CoPtNi$_{3}$Cu$_{2}$Al$_{7}$ [Amm2, #38] / PBEsol / density of electronic states g(E) within roughly 0.4 eV on either side of the Fermi level 0.337 states/eV per atom / DOS spin polarization near E$_{F}$ -0.84 % / largest on-site spin moment 0.255 μB / energy of mixing ΔE$_{mix}$ (reference states: Co$_{2}$Ni$_{3}$Cu$_{2}$Al$_{7}$ and Pt$_{2}$Ni$_{3}$Cu$_{2}$Al$_{7}$, both in space group Amm2) 4.974 meV/atom